Calculated properties

Crystal; Space group; Case; Functional; Vacuum work function [eV]
trigonal Al₂MgSi₂; P3̄m1, no. 164; (0001) face; r2SCAN meta-GGA; 2.95
tetragonal HNb₂O₃Ta; P4/mmm, no. 123; (102) face; r2SCAN meta-GGA; 4.00
cubic AgScSn; F4̄3m, no. 216; (110) face; r2SCAN meta-GGA; 4.13
tetragonal CV₂; P4₂/mnm, no. 136; (101) face; r2SCAN meta-GGA; 3.64
tetragonal Pd₃Zn; P4/mmm, no. 123; (110) face; DFT-LDA; 5.34
tetragonal PaSn₄; I4/m, no. 87; (121) face; DFT (PBEsol); 3.94
Mg3Rh4Al; Im-3m; (211) surface; r2SCAN meta-GGA; 4.16
cubic MgNi; Pm3̄m, no. 221; (110) face; r2SCAN meta-GGA; 4.04
orthorhombic BBeOsY; Pna2₁, no. 33; (110) face; r2SCAN meta-GGA; 2.62
cubic GeIrTa; F4̄3m, no. 216; (110) face; r2SCAN+rVV10; 4.54
hexagonal B₄SiTi₃; P6̄m2, no. 187; (112̄6) face; DFT (PBEsol); 3.96
orthorhombic FeNi₂; Immm, no. 71; (051) face; r2SCAN meta-GGA; 4.56
tetragonal CaIn₂Zn₂; I4/mmm, no. 139; (100) face; r2SCAN meta-GGA; 4.03
rhombohedral Cu₃Mg₂Sr₂Zn₁₂; R3̄m, no. 166; (101̄1) face; r2SCAN meta-GGA; 3.24
hexagonal As₃CV₄; P6₃/mmc, no. 194; (101̄2) face; r2SCAN meta-GGA; 4.56
Ru4AlSi3; P4/mmm; (103) surface; r2SCAN meta-GGA; 4.76
Ca6AgIn2; P42/mnm; (110) surface; r2SCAN meta-GGA; 3.12
cubic AgO; Pm3̄n, no. 223; (100) face; r2SCAN meta-GGA; 5.70
orthorhombic CuS₂; Pnnm, no. 58; (201) face; r2SCAN+rVV10; 5.34
triclinic CdP₈Sn; P1̄, no. 2; (100) face; r2SCAN meta-GGA; 5.13
tetragonal Al₂Pd₂Sr; I4/mmm, no. 139; (001) face; r2SCAN meta-GGA; 2.27
orthorhombic Sc₃Se₂Si; Immm, no. 71; (001) face; r2SCAN meta-GGA; 3.39
tetragonal HgPt₅Zn₄; P4/m, no. 83; (211) face; r2SCAN meta-GGA; 4.99
BaMn2Ge2; I4/mmm; (105) surface; r2SCAN meta-GGA; 3.00